Computed values

At the DFT (LDA) level, rock-salt MgO with 1 B for Mg and 1 N for O in 16 formula units (lowest arrangement found, stress-free, space group Cm, pseudocubic axes a ≤ b ≤ c) (remark: not checked against measurements; includes local shifts around the defects) shows a mean polar displacement of Mg along a of 0.020 Å, a mean polar displacement of Mg along b of 0.034 Å, a mean polar displacement of Mg along c of 0.034 Å and an ionic polarization from formal charges of 24.8 μC/cm².